DFT results

[r2SCAN+SOC] P4Pd4Zr3 (No. 71), Te(P) (8-fold site), sublattice concentration 1/12: DOS within ~0.4 eV of EF = 0.375 states/eV per atom
[rVV10] NbSe2 (P63/mmc), Cu substituting for Nb (site 2 of 2), 1 in 12: DOS within ~0.4 eV of EF = 0.681 states/eV per atom